| compound | symmetry | case | theory | remark | result |
|---|---|---|---|---|---|
| TlBiGeS4 | P2_1/c | - | r2SCAN+rVV10 | - | exothermicity of the O2 uptake reaction 4.36 eV per molecule; gravimetric O2 uptake in the first step 5.2 % |
| HgSeS2 | C2/c | - | r²SCAN | the crystal is unstable | exothermicity of the O2 uptake reaction 3.53 eV per molecule |
| Tl2SnS3 | P2_1/m | - | r²SCAN | - | exothermicity of the O2 uptake reaction 4.08 eV per molecule; gravimetric O2 uptake in the first step 15.4 % |
| K2AgSb | Cmcm | - | r2SCAN+rVV10 | - | exothermicity of the O2 uptake reaction 6.25 eV per molecule; gravimetric O2 uptake in the first step 5.2 % |
| CsAcCdTe3 | Cmcm | - | r²SCAN | - | exothermicity of the O2 uptake reaction 6.65 eV per molecule; gravimetric O2 uptake in the first step 1.5 % |
| sulvanite copper niobium sulfide | P-43m | - | r2SCAN+rVV10 | - | exothermicity of the O2 uptake reaction 5.28 eV per molecule; gravimetric O2 uptake in the first step 4.9 % |
| Cs2Hg2CdTe4 | Ibam | - | r2SCAN+rVV10 | - | exothermicity of the O2 uptake reaction 3.62 eV per molecule; gravimetric O2 uptake in the first step 5.0 % |
| CuReN2 | P-6m2 | - | r²SCAN | - | exothermicity of the O2 uptake reaction 4.28 eV per molecule; gravimetric O2 uptake in the first step 11.5 % |
| As2PoTe2 | C2/m | - | r2SCAN+rVV10 | the crystal is unstable | exothermicity of the O2 uptake reaction 4.41 eV per molecule |
| wurtzite-stannite Ag2HgGeS4 | - | - | r²SCAN | - | exothermicity of the O2 uptake reaction 4.06 eV per molecule; gravimetric O2 uptake in the first step 3.9 % |
| NaBaAs | P63mc | - | r2SCAN+rVV10 | the crystal is unstable | exothermicity of the O2 uptake reaction 7.93 eV per molecule |
| TcP3 | P2_1/m | - | r²SCAN | the crystal is unstable | exothermicity of the O2 uptake reaction 5.83 eV per molecule |
| NaBe13 | Fm-3c | species: O2 | r2SCAN+rVV10 | - | exothermicity of the O2 uptake reaction 12.09 eV per molecule; gravimetric O2 uptake in the first step 148.4 % |
| Ir2P2SeS | P21 | - | r²SCAN | the crystal is unstable | exothermicity of the O2 uptake reaction 4.76 eV per molecule |
| Tl2Sn2S5 | C2/c | - | r2SCAN+rVV10 | the crystal is unstable | exothermicity of the O2 uptake reaction 4.38 eV per molecule |
| CoV2O4 | I4_1/amd | species: O2 | r2SCAN+U | - | exothermicity of the O2 uptake reaction 4.02 eV per molecule; gravimetric O2 uptake in the first step 6.3 % |
| AgGaP2Se6 | P-31c | - | r2SCAN+rVV10 | - | exothermicity of the O2 uptake reaction 6.12 eV per molecule; gravimetric O2 uptake in the first step 11.5 % |
| ZnGeN2 | P-4m2 | - | r²SCAN | the crystal is unstable | exothermicity of the O2 uptake reaction 5.12 eV per molecule |
| CsTlTe3 | P2_1/c | - | r2SCAN+rVV10 | the crystal is unstable | exothermicity of the O2 uptake reaction 5.72 eV per molecule |
| TlSe-type thallium indium sulfide | - | - | r2SCAN+rVV10 | the crystal is unstable | exothermicity of the O2 uptake reaction 4.10 eV per molecule |
| NaSnN | P6_3mc | - | r²SCAN | the crystal is unstable | exothermicity of the O2 uptake reaction 7.81 eV per molecule |
| 2H-SnS2 | P-3m1 | - | r²SCAN | - | exothermicity of the O2 uptake reaction 4.12 eV per molecule; gravimetric O2 uptake in the first step 17.5 % |
| Li2SnS3 | C2/c | - | r²SCAN | - | exothermicity of the O2 uptake reaction 4.75 eV per molecule; gravimetric O2 uptake in the first step 28.0 % |
| ordered Cd0.5Zn0.5S | I-42d | - | r²SCAN | - | exothermicity of the O2 uptake reaction 3.81 eV per molecule; gravimetric O2 uptake in the first step 26.5 % |
| PbPoS3 | Pnma | - | r2SCAN+rVV10 | - | exothermicity of the O2 uptake reaction 4.14 eV per molecule; gravimetric O2 uptake in the first step 12.5 % |
| lanthanum ditelluride (LaTe2) | P2_1/c | - | r2SCAN+rVV10 | - | exothermicity of the O2 uptake reaction 7.11 eV per molecule; gravimetric O2 uptake in the first step 1.6 % |
| chalcopyrite CGSe | - | species: O2 | r²SCAN | - | exothermicity of the O2 uptake reaction 4.48 eV per molecule; gravimetric O2 uptake in the first step 4.1 % |
| Cs3Au2N3 | C2/m | - | r²SCAN | the crystal is unstable | exothermicity of the O2 uptake reaction 5.64 eV per molecule |
| SrCu2GeSe4 | Ama2 | - | r²SCAN | the crystal is unstable | exothermicity of the O2 uptake reaction 6.02 eV per molecule |
| CsCuCdSe2 | I-4m2 | - | r²SCAN | the crystal is unstable | exothermicity of the O2 uptake reaction 4.47 eV per molecule |
| RbGa3S5 | I2_12_12_1 | species: O2, start: crystal | GGA-PBE | the crystal is unstable | exothermicity of the O2 uptake reaction 3.87 eV per molecule |
| Tl2CuPS4 | C2 | - | r²SCAN | the crystal is unstable | exothermicity of the O2 uptake reaction 5.76 eV per molecule |